DFT results

| crystal | space group | system | method | result |
|---|---|---|---|---|
| ordered Cd₀.₂₅Zn₀.₇₅S₀.₅Se₀.₅ | No. 156 | at 2 GPa | DFT-PBE | change in volume -3.219 % |
| RbK₅Cl₆ | No. 12 | +2.25% (100) biaxial strain | PBE+D3 | volume 34.5 Å³ per atom |